{"compound": "Na-B co-doped wurtzite ZnO with 4.17% Na and 4.17% B on the cation sites", "system": "cell and ions relaxed to zero stress, single Zn44Na2B2O48 SQS cell", "method": "LDA", "remark": "the same calculation in r2SCAN+rVV10 missed its lab check", "εxx^∞ (x ⊥ c)": 4.79, "ε∞ (E ∥ c)": 4.84}
{"compound": "boron-doped wurtzite GaN (8.33% of cation sites)", "system": "cell and ions relaxed to zero stress, single Ga44B4N48 SQS cell", "method": "PBEsol", "remark": "the same calculation in r2SCAN+rVV10 missed its lab check", "εxx^∞ (x ⊥ c)": 5.82, "ε∞ (E ∥ c)": 6.01}
{"compound": "wurtzite-type Al0.67Sc0.33N substituted with beryllium on 12.5% of the cation sites and compensating nitrogen vacancies on 4.17% of the nitrogen sites", "system": "cell and ions relaxed to zero stress, single Al26Sc16Be6N46 SQS cell", "method": "PBEsol", "remark": "the same calculation in r2SCAN+rVV10 missed its lab check", "εxx^∞ (x ⊥ c)": 5.54, "ε∞ (E ∥ c)": 5.97}
{"compound": "wurtzite AlN with Y on 41.7% of the cation sites", "system": "stress-free, one quasi-random Al28Y20N48 cell", "method": "r2SCAN", "remark": "the same calculation in r2SCAN+rVV10 missed its lab check", "εxx^∞ (x ⊥ c)": 5.33, "ε∞ (E ∥ c)": 5.40}
{"compound": "wurtzite Al0.75Sc0.25N co-doped with Ca on 4.17% of cation sites and O on 4.17% of anion sites", "system": "cell and ions relaxed to zero stress, single Al34Sc12Ca2N46O2 SQS cell", "method": "PBEsol", "remark": "the same calculation in r2SCAN+rVV10 missed its lab check", "εxx^∞ (x ⊥ c)": 5.20, "ε∞ (E ∥ c)": 5.46}
{"compound": "scandium-doped wurtzite AlN (27.1% of cation sites)", "system": "(0001) film, in-plane biaxial strain -1%, a single quasi-random Al35Sc13N48 configuration", "method": "LDA", "remark": "the same calculation in r2SCAN+rVV10 missed its lab check", "εxx^∞ (x ⊥ c)": 5.19, "ε∞ (E ∥ c)": 5.44}
{"compound": "Zn-Zr co-doped wurtzite AlN with 16.7% Zn and 16.7% Zr on the cation sites", "system": "(0001) film, in-plane biaxial strain 0%, a single quasi-random Al32Zn8Zr8N48 configuration", "method": "LDA", "remark": "the same calculation in r2SCAN+rVV10 missed its lab check", "εxx^∞ (x ⊥ c)": 5.68, "ε∞ (E ∥ c)": 5.90}
{"compound": "indium-doped wurtzite AlN (16.7% of cation sites)", "system": "(0001) film, in-plane biaxial strain -3%, a single quasi-random Al40In8N48 configuration", "method": "r²SCAN+rVV10", "remark": "this method missed its lab check", "εxx^∞ (x ⊥ c)": 4.50, "ε∞ (E ∥ c)": 4.81}
{"compound": "gadolinium-doped wurtzite AlN (8.33% of cation sites)", "system": "(0001) film, in-plane biaxial strain -2%, a single quasi-random Al44Gd4N48 configuration", "method": "LDA", "remark": "the same calculation in r2SCAN+rVV10 missed its lab check", "εxx^∞ (x ⊥ c)": 4.82, "ε∞ (E ∥ c)": 5.03}
{"compound": "lutetium-doped wurtzite AlN (33.3% of cation sites)", "system": "(0001) film, in-plane biaxial strain +1%, a single quasi-random Al32Lu16N48 configuration", "method": "PBEsol", "remark": "the same calculation in r2SCAN+rVV10 missed its lab check", "εxx^∞ (x ⊥ c)": 5.49, "ε∞ (E ∥ c)": 5.74}
{"compound": "wurtzite Al0.75Sc0.25N co-doped with Mg on 4.17% of cation sites and O on 4.17% of anion sites", "system": "cell and ions relaxed to zero stress, single Al34Sc12Mg2N46O2 SQS cell", "method": "LDA", "remark": "the same calculation in r2SCAN+rVV10 missed its lab check", "εxx^∞ (x ⊥ c)": 5.10, "ε∞ (E ∥ c)": 5.33}
{"compound": "Ca-Ta co-doped wurtzite GaN with 25% Ca and 12.5% Ta on the cation sites", "system": "cell and ions relaxed to zero stress, single Ga30Ca12Ta6N48 SQS cell", "method": "r2SCAN", "remark": "the same calculation in r2SCAN+rVV10 missed its lab check", "εxx^∞ (x ⊥ c)": 5.82, "ε∞ (E ∥ c)": 5.79}
{"compound": "lutetium-doped wurtzite GaN (33.3% of cation sites)", "system": "(0001) film, in-plane biaxial strain -2%, a single quasi-random Ga32Lu16N48 configuration", "method": "PBEsol", "remark": "the same calculation in r2SCAN+rVV10 missed its lab check", "εxx^∞ (x ⊥ c)": 6.28, "ε∞ (E ∥ c)": 6.46}
{"compound": "wurtzite GaN with Ca on 16.7% of the cation sites and Si on 16.7% of the cation sites", "system": "stress-free, one quasi-random Ga32Ca8Si8N48 cell", "method": "HSE06", "remark": "the same calculation in r2SCAN+rVV10 missed its lab check", "εxx^∞ (x ⊥ c)": 5.01, "ε∞ (E ∥ c)": 5.09}
{"compound": "wurtzite-type Zn0.67Mg0.33O substituted with lithium on 8.33% of the cation sites and compensating oxygen vacancies on 4.17% of the oxygen sites", "system": "cell and ions relaxed to zero stress, single Zn28Mg16Li4O46 SQS cell", "method": "r²SCAN+rVV10", "remark": "this method missed its lab check", "εxx^∞ (x ⊥ c)": 3.52, "ε∞ (E ∥ c)": 3.59}
{"compound": "Mg-Mo co-doped wurtzite AlN with 12.5% Mg and 4.17% Mo on the cation sites", "system": "cell and ions relaxed to zero stress, single Al40Mg6Mo2N48 SQS cell", "method": "HSE06", "remark": "the same calculation in r2SCAN+rVV10 missed its lab check", "εxx^∞ (x ⊥ c)": 4.46, "ε∞ (E ∥ c)": 4.78}
{"compound": "wurtzite-type Al0.75Sc0.25N substituted with beryllium on 12.5% of the cation sites and compensating nitrogen vacancies on 4.17% of the nitrogen sites", "system": "cell and ions relaxed to zero stress, single Al30Sc12Be6N46 SQS cell", "method": "LDA", "remark": "the same calculation in r2SCAN+rVV10 missed its lab check", "εxx^∞ (x ⊥ c)": 5.22, "ε∞ (E ∥ c)": 5.50}
{"compound": "Zn-Si co-doped wurtzite AlN with 8.33% Zn and 8.33% Si on the cation sites", "system": "(0001) film, in-plane biaxial strain +2%, a single quasi-random Al40Zn4Si4N48 configuration", "method": "LDA", "remark": "the same calculation in r2SCAN+rVV10 missed its lab check", "εxx^∞ (x ⊥ c)": 4.66, "ε∞ (E ∥ c)": 4.87}
{"compound": "Li-Zr co-doped wurtzite GaN with 2.08% Li and 4.17% Zr on the cation sites", "system": "cell and ions relaxed to zero stress, single Ga45Zr2LiN48 SQS cell", "method": "PBEsol", "remark": "the same calculation in r2SCAN+rVV10 missed its lab check", "εxx^∞ (x ⊥ c)": 6.01, "ε∞ (E ∥ c)": 6.21}
{"compound": "Sr-Zr co-doped wurtzite GaN with 25% Sr and 25% Zr on the cation sites", "system": "cell and ions relaxed to zero stress, single Ga24Sr12Zr12N48 SQS cell", "method": "PBEsol", "remark": "the same calculation in r2SCAN+rVV10 missed its lab check", "εxx^∞ (x ⊥ c)": 6.94, "ε∞ (E ∥ c)": 6.93}
{"compound": "Ca-Hf co-doped wurtzite AlN with 4.17% Ca and 4.17% Hf on the cation sites", "system": "cell and ions relaxed to zero stress, single Al44Ca2Hf2N48 SQS cell", "method": "PBEsol", "remark": "the same calculation in r2SCAN+rVV10 missed its lab check", "εxx^∞ (x ⊥ c)": 4.77, "ε∞ (E ∥ c)": 5.02}
{"compound": "Mg-Si co-doped wurtzite AlN with 16.7% Mg and 16.7% Si on the cation sites", "system": "(0001) film, in-plane biaxial strain +1%, a single quasi-random Al32Mg8Si8N48 configuration", "method": "PBEsol", "remark": "the same calculation in r2SCAN+rVV10 missed its lab check", "εxx^∞ (x ⊥ c)": 4.64, "ε∞ (E ∥ c)": 4.84}
{"compound": "germanium-doped wurtzite GaN (12.5% of the cation sites) with 4.17% compensating cation vacancies", "system": "cell and ions relaxed to zero stress, single Ga40Ge6N48 SQS cell", "method": "r²SCAN+rVV10", "remark": "this method missed its lab check", "εxx^∞ (x ⊥ c)": 5.40, "ε∞ (E ∥ c)": 5.55}
{"compound": "titanium-doped wurtzite GaN (18.8% of the cation sites) with 6.25% compensating cation vacancies", "system": "cell and ions relaxed to zero stress, single Ga36Ti9N48 SQS cell", "method": "LDA", "remark": "the same calculation in r2SCAN+rVV10 missed its lab check", "εxx^∞ (x ⊥ c)": 6.18, "ε∞ (E ∥ c)": 6.43}
{"compound": "wurtzite Zn0.67Mg0.33O with Sr on 8.33% of the cation sites", "system": "stress-free, one quasi-random Zn28Mg16Sr4O48 cell", "method": "HSE06", "remark": "the same calculation in r2SCAN+rVV10 missed its lab check", "εxx^∞ (x ⊥ c)": 3.32, "ε∞ (E ∥ c)": 3.37}
{"compound": "Mg-Zr co-doped wurtzite GaN with 8.33% Mg and 8.33% Zr on the cation sites", "system": "(0001) film, in-plane biaxial strain -2%, a single quasi-random Ga40Mg4Zr4N48 configuration", "method": "LDA", "remark": "the same calculation in r2SCAN+rVV10 missed its lab check", "εxx^∞ (x ⊥ c)": 5.84, "ε∞ (E ∥ c)": 6.16}
{"compound": "wurtzite Al0.67Sc0.33N with Y on 16.7% of the cation sites", "system": "(0001) film at -2% biaxial strain, one quasi-random Al24Sc16Y8N48 cell", "method": "r²SCAN+rVV10", "remark": "this method missed its lab check", "εxx^∞ (x ⊥ c)": 5.39, "ε∞ (E ∥ c)": 5.54}
{"compound": "wurtzite ZnO with Mg on 66.7% of the cation sites", "system": "stress-free, one quasi-random Mg32Zn16O48 cell", "method": "PBEsol", "remark": "the same calculation in r2SCAN+rVV10 missed its lab check", "εxx^∞ (x ⊥ c)": 3.48, "ε∞ (E ∥ c)": 3.57}
{"compound": "B-Lu co-doped wurtzite AlN with 4.17% B and 4.17% Lu on the cation sites", "system": "cell and ions relaxed to zero stress, single Al44B2Lu2N48 SQS cell", "method": "LDA", "remark": "the same calculation in r2SCAN+rVV10 missed its lab check", "εxx^∞ (x ⊥ c)": 4.64, "ε∞ (E ∥ c)": 4.83}
{"compound": "wurtzite Zn0.67Mg0.33O with Ce on 2.08% of the cation sites and compensating vacancies on 2.08% of the cation sites", "system": "stress-free, one quasi-random Zn30Mg16CeO48 cell", "method": "r²SCAN+rVV10", "remark": "this method missed its lab check", "εxx^∞ (x ⊥ c)": 3.74, "ε∞ (E ∥ c)": 3.81}
{"compound": "Mg-Ti co-doped wurtzite GaN with 16.7% Mg and 16.7% Ti on the cation sites", "system": "(0001) film, in-plane biaxial strain -2%, a single quasi-random Ga32Mg8Ti8N48 configuration", "method": "r2SCAN", "remark": "the same calculation in r2SCAN+rVV10 missed its lab check", "εxx^∞ (x ⊥ c)": 5.71, "ε∞ (E ∥ c)": 5.99}
{"compound": "lanthanum-doped wurtzite Al0.75Sc0.25N (12.5% of cation sites)", "system": "cell and ions relaxed to zero stress, single Al30Sc12La6N48 SQS cell", "method": "HSE06", "remark": "the same calculation in r2SCAN+rVV10 missed its lab check", "εxx^∞ (x ⊥ c)": 5.14, "ε∞ (E ∥ c)": 5.29}